Computed values

formula & symmetry & system & functional & remark & result \\
\hline
amorphous multicomponent oxide with In, Ga and Zn cations in a mole ratio of 3:2:1 & - & O atom (bonded to 2 In and 2 Ga; 2.64 Å from the defect) at an O vacancy holding one H (charge +1; as H on metal; the missing O was bonded to 1 In, 1 Ga and 1 Zn; nearest metals Ga at 1.8 Å, Zn at 1.9 Å, In at 2.3 Å, Ga at 3.2 Å and Ga at 3.5 Å) & DFT-r2SCAN & such values missed their lab check; a learned potential made the glass & C_Q(¹⁷O) 4.35 MHz; asymmetry η$_{Q}$ of the quadrupole coupling tensor 0.46 \\
clean NiSi(010) (Pnma setting, b the shortest axis) & - & Co atom (bonded to 3 C, and to 2 Si and 2 Ni of the surface) of intact adsorbed CoCp(CO)2, at a coverage of 0.89/nm² & PBEsol ΔSCF on r²SCAN+rVV10 geometries & not checked against measurements; the thin slab distorts; the surface is metastable, as it has a lower form; partly dissociated, with a bond stretched by over 18%; less sure for a transition metal in a compound & core-level Co 2p3/2 binding-energy shift (relative to Co bonded to 7 C in gaseous CoCp(CO)2, after adding the adsorbate-free surface's work function) -2.68 eV \\
3C-SiC & F-43m & Ag on Si's site, in its lowest form at each charge & DD-r²SCAN & the spin is unsure; not checked against measurements & minimum eigenvalue of the elastic dipole tensor P(q = -1), electron chemical potential at the VBM (positive for a defect that expands the host) 11.0 eV; intermediate principal value of the force dipole tensor (elastic dipole, positive for dilation of the crystal) in the -1 charge state, E$_{F}$ at the valence band top 11.0 eV; highest elastic dipole principal value for the defect with charge -1, Fermi level at the top of the valence band (expansion positive) 18.8 eV \\
Be/Si co-doped rocksalt AlN with 4.17% Be and 4.17% Si on the cation sites & - & σ = 0, single SQS configuration, Al$_{44}$Be$_{2}$Si$_{2}$N$_{48}$ & HSE06 on r²SCAN+rVV10 geometries & the same calculation in r2SCAN+rVV10 missed its lab check & energy referenced to the wurtzite polymorph 340.5 meV per formula unit \\